We ran HSE06 hybrid DFT on V substituting for Si in beta-MoSi2 (space group P6222) (1 in 18) (remark: doubtful: the moment doesn't fit the electron count, so bands are partly filled on this k-mesh) and found that its calculated highest occupied to lowest unoccupied eigenvalue gap is 0.000 eV, its net spin magnetic moment per cell is 1.251 μB and its maximum local spin moment is 1.573 μB. When zirconium tungstate (space group C2/m) is calculated with GGA-PBEsol, the Im(ñ) at 193 nm is 1.129 and the directionally averaged long-wavelength refractive index is 1.989. We ran SevenNet-0 (machine-learned potential) on Ca2FeN2(001) (space group C2/m) (slab thickness = 16.9 Å) (remark: not the ground state) and found that its surface energy γ is 0.7 J/m2. When Sr2Ca2Mg (space group I4/mmm) is calculated with mBEEF, the mean density of states in a window of roughly ±0.2 eV centred on EF is 0.945 states/eV per atom. We ran WC on a neutral La-on-Al antisite (site 1 of 3) in La2AgCu3Al4 (space group P-4m2) (30-atom cell) and found that its mean density of states in a window of roughly ±0.4 eV centred on EF is 0.628 states/eV per atom. We ran optB88-vdW on La2Ru3Ni (space group R-3m) and found that its mean density of states in a window of roughly ±0.4 eV centred on EF is 0.953 states/eV per atom. We ran r2SCAN meta-GGA on a Zr(Sr) center (site 1 of 2) in Sr2CuGa (space group R3m) (substitution level 1/14) and found that its a-axis lattice constant is 4.344 angstrom, its unit-cell parameter c is 24.12 angstrom, its average distance from the dopant site to its 6 nearest neighbors is 2.775 angstrom and its lattice volume change on a per-atom basis is -2.215 %. When a Hg(Zn) center in ZnAu2F8 (space group P21/c) (substitution level 1/4) is calculated with HSE06 hybrid DFT, the calculated maximum bandgap in the neighbourhood of the Fermi energy is 3.971 eV and the calculated highest occupied to lowest unoccupied eigenvalue gap is 3.971 eV. When an Au(Ag) center in Y4Ag (space group I4/m) (substitution level 1/5) is calculated with GGA-PBEsol, the mean density of states in a window of roughly ±0.4 eV centred on EF is 1.280 states/eV per atom. We ran r2SCAN meta-GGA on Nb2V3Mo2 (space group R-3m) and found that its a-axis lattice constant is 4.439 angstrom, its unit-cell parameter c is 18.83 angstrom, its ρ_calc is 8.225 g/cm3, its average nearest-neighbour interatomic distance is 2.636 angstrom and its minimum nearest-neighbour distance is 2.586 angstrom. When a Cu(i)^{0} center in CrAlF6 (space group R-3) (32-atom simulation cell, with respect to the elemental phases) is calculated with GGA-PBEsol, the E_f is 3.4 eV. We ran r2SCAN meta-GGA on Sn2HgBi2(100) (space group P-1) (slab thickness = 13.2 Å) and found that its mean density of states in a window of roughly ±0.2 eV centred on EF is 0.443 states/eV per atom. When Pd2AgCu3(101) (space group P4/mmm) (slab thickness = 5.7 Å) is calculated with GGA-PBEsol, the mean density of states in a window of roughly ±0.2 eV centred on EF is 0.401 states/eV per atom. We ran DFT-LDA on SrMgAu2Ga2(10-10) (space group P-3m1) (slab thickness = 11.6 Å) (remark: doubtful: it includes the strain energy of another functional's geometry) and found that its surface energy γ is 1.4 J/m2. We ran r2SCAN+D3(BJ) on a neutral Sn-on-As antisite in Y10Sn3As3 (space group P-62m) (32-atom cell) and found that its mean density of states in a window of roughly ±0.4 eV centred on EF is 0.634 states/eV per atom. When Nb substituting for W in B2 WMo (space group Pm-3m) (6.25% Nb) is calculated with r2SCAN+rVV10, the mean density of states in a window of roughly ±0.4 eV centred on EF is 0.471 states/eV per atom. When the (010) surface of La2ScTiO6 (space group P21/c) (8.5 Å film) is calculated with HSE06 hybrid DFT, the average nearest-neighbour interatomic distance is 2.074 angstrom, the distance between the top and bottom atomic planes of the slab is 7.541 angstrom and the minimum nearest-neighbour distance is 1.854 angstrom. We ran HSE06 hybrid DFT on Ag5F6(010) (space group C2/m) (slab thickness = 9.7 Å) and found that its calculated band gap is 0.0 eV. When strontium gallium sulfide (space group I422) is calculated with HSE06 hybrid DFT, the hole conductivity effective mass (directional harmonic mean) is 0.828 m_e, the G_VRH is 22.22 GPa, the Young's modulus (Voigt–Reuss–Hill average) is 54.91 GPa, the elastic tensor component C11 is 52.32 GPa, the elastic tensor component C12 is 20.49 GPa and the elastic tensor component C13 is 15.70 GPa. We ran r2SCAN meta-GGA on CaPt3P (space group I4mm) and found that its mean density of states in a window of roughly ±0.4 eV centred on EF is 0.473 states/eV per atom. We ran MACE-MPA-0 (machine-learned potential) on Ti2IrO5 (space group C2/m) (remark: doubtful: the cell is unstable against strain in DFT) and found that its G_VRH is 32.00 GPa, its Young's modulus (Voigt–Reuss–Hill average) is 89.77 GPa, its ν (Hill average) is 0.403, its polycrystalline longitudinal sound velocity is 5.484 km/s, its transverse elastic wave velocity in the polycrystal is 2.213 km/s and its θD from elastic constants is 328.8 K. We ran r2SCAN meta-GGA on Ta3Si (space group I-4) and found that its formation enthalpy is -0.5 eV/atom. When Ta3Si (P42/n) is measured, the formation enthalpy is -154 kJ/mol (298 K). We ran r2SCAN meta-GGA on ZrTiSn(100) (space group I4/mmm) (slab thickness = 7.9 Å) and found that its mean density of states in a window of roughly ±0.2 eV centred on EF is 0.843 states/eV per atom and its spin polarization near the Fermi level is 3.67 %. We ran HSE06 hybrid DFT on a Zn(In) center (12-fold site) in YAgIn5 (space group P4/mmm) (substitution level 1/20) and found that its mean density of states in a window of roughly ±0.4 eV centred on EF is 0.356 states/eV per atom.